DFT results

According to rev-vdW-DF2, the band of the torsion of OH bonded to Si (mixed with the Mo-C stretch of C bonded to Mo and O; one mode per cell) at the reacting site after the step Mo(CO)6 → Mo(CO)5* + CO on hydroxylated (101) face of α-cristobalite SiO2 with 4.9 OH nm⁻² present as single silanols (computational cell 1.6 nm² in area) (remark: such values missed their lab check in r2SCAN+rVV10; the product may have lower forms; less sure, as it couples to atoms that were held) has a harmonic wavenumber of 451 cm-1.
According to r2SCAN+rVV10, the reaction O-H* + Ta(NtBu)(NEt2)3 → O-Ta(NtBu)(NEt2)2* + HNEt2 (first ligand exchange) on a-HfO2 surface, OH coverage 6.7 nm⁻² (slab model with a 1.19 nm² lateral cell) (remark: crowded by its periodic images; one patch of a glass that a learned potential made) has a zero-point correction to the activation barrier (from the adsorbed state) of -0.08 eV and a zero-point correction to the transition-state energy (relative to the separated reactants) of -0.07 eV.